Calculated properties

Formula, Symmetry, System, Theory, Remark, Result, experimental value
Zr2SiN4, "Fd-3m, #227", -, MACE-MPA-0 (machine-learned potential), -, shear modulus (VRH average) 117.2 GPa; aggregate Young's modulus Y (VRH) 300.9 GPa; single-crystal elastic constant C11 379.7 GPa; single-crystal elastic constant C12 157.4 GPa; single-crystal elastic constant C44 121.4 GPa; VRH Poisson's ratio 0.283, -
Ga4Se3S, P3m1, -, PBE+D3(BJ), -, shear modulus (VRH average) 19.31 GPa; aggregate Young's modulus Y (VRH) 48.13 GPa; single-crystal elastic constant C11 96.16 GPa; single-crystal elastic constant C12 24.66 GPa; single-crystal elastic constant C13 9.82 GPa, -
Ga2PAs, "P-4m2, #115", in the unit cell of Al2PAs, LDA, -, shear modulus (VRH average) 50.39 GPa; aggregate Young's modulus Y (VRH) 124.4 GPa; single-crystal elastic constant C11 154.2 GPa; single-crystal elastic constant C12 25.79 GPa; single-crystal elastic constant C13 54.13 GPa, -
Ru2PtNiAl4, "Pm, #6", -, MACE-MPA-0 (machine-learned potential), doubtful: it relaxed to a cell whose proportions differ from the given one's by over 8%, shear modulus (VRH average) 37.45 GPa; aggregate Young's modulus Y (VRH) 103.1 GPa, -
Cs3NbO8, "I-42m, #121", -, vdW-DF-cx, -, shear modulus (VRH average) 13.14 GPa; aggregate Young's modulus Y (VRH) 34.72 GPa; single-crystal elastic constant C11 68.35 GPa; single-crystal elastic constant C12 25.40 GPa; single-crystal elastic constant C13 16.11 GPa, -
yttrium scandate (YScO3), "P63/mmc, #194", -, MACE-MPA-0 (machine-learned potential), -, shear modulus (VRH average) 63.95 GPa; aggregate Young's modulus Y (VRH) 166.6 GPa; energy per atom referenced to the R-3 structure -23.77 meV per atom; VRH Poisson's ratio 0.302; polycrystalline longitudinal sound velocity 7.195 km/s; polycrystalline transverse sound velocity 3.831 km/s, -
PbFe2TiO6, "R3, #146", -, SevenNet-l3i5 (machine-learned potential), -, shear modulus (VRH average) 46.65 GPa; aggregate Young's modulus Y (VRH) 125.3 GPa; single-crystal elastic constant C11 233.4 GPa; single-crystal elastic constant C12 121.7 GPa; single-crystal elastic constant C13 80.09 GPa; single-crystal elastic constant C33 187.0 GPa, -
YAu4Al8, "I4/mmm, #139", -, PET-OMat-S (machine-learned potential), -, shear modulus (VRH average) 25.62 GPa; aggregate Young's modulus Y (VRH) 70.64 GPa; single-crystal elastic constant C11 179.7 GPa; single-crystal elastic constant C12 75.70 GPa; single-crystal elastic constant C13 64.36 GPa; single-crystal elastic constant C33 123.6 GPa, -
nickel monoboride (NiB), "Pm-3m, #221", -, SevenNet-l3i5 (machine-learned potential), -, shear modulus (VRH average) 21.38 GPa; aggregate Young's modulus Y (VRH) 62.91 GPa; single-crystal elastic constant C11 370.0 GPa; single-crystal elastic constant C12 361.5 GPa; single-crystal elastic constant C44 52.57 GPa; VRH Poisson's ratio 0.471, -
InYAl4N6, "Cm, #8", -, MACE-MPA-0 (machine-learned potential), -, shear modulus (VRH average) 63.21 GPa; aggregate Young's modulus Y (VRH) 166.5 GPa, -
Ga4Sb3P, "P-43m, #215", -, r²SCAN, -, shear modulus (VRH average) 39.28 GPa; aggregate Young's modulus Y (VRH) 97.08 GPa; single-crystal elastic constant C11 99.89 GPa; single-crystal elastic constant C12 41.87 GPa; single-crystal elastic constant C44 48.12 GPa, -
Fe2PdPt3Ni2, "Cmmm, #65", -, EAM (force field), -, shear modulus (VRH average) 54.62 GPa; aggregate Young's modulus Y (VRH) 150.5 GPa; VRH Poisson's ratio 0.378; polycrystalline longitudinal sound velocity 4.313 km/s; polycrystalline transverse sound velocity 1.912 km/s; Debye temperature derived from elastic moduli 274.7 K, -
LiBiI4, C2/m, -, PBE+D3(BJ), -, shear modulus (VRH average) 8.48 GPa; aggregate Young's modulus Y (VRH) 21.38 GPa; VRH Poisson's ratio 0.260, -
TiC3O8, "C2, #5", -, MACE-MPA-0 (machine-learned potential), -, shear modulus (VRH average) 56.77 GPa; aggregate Young's modulus Y (VRH) 130.8 GPa; VRH Poisson's ratio 0.152; polycrystalline longitudinal sound velocity 6.682 km/s; polycrystalline transverse sound velocity 4.282 km/s; Debye temperature derived from elastic moduli 661.9 K, -
titanium nitride (TiN), -, in the unit cell of ScN, MACE-MPA-0 (machine-learned potential), -, shear modulus (VRH average) 85.18 GPa; aggregate Young's modulus Y (VRH) 207.0 GPa; single-crystal elastic constant C11 199.8 GPa; single-crystal elastic constant C12 81.94 GPa; single-crystal elastic constant C44 109.1 GPa; VRH Poisson's ratio 0.215, "unstrained TiN (cubic, Fm-3m): shear modulus 192 GPa, Poisson's ratio 0.19; unstrained TiN (rock-salt, Fm-3m): Young's modulus 466 GPa"
CoCuIn, P63/mmc, -, MACE-MPA-0 (machine-learned potential), -, shear modulus (VRH average) 36.39 GPa; aggregate Young's modulus Y (VRH) 99.31 GPa; single-crystal elastic constant C11 182.6 GPa; single-crystal elastic constant C12 136.4 GPa; single-crystal elastic constant C13 56.27 GPa; single-crystal elastic constant C33 238.3 GPa, -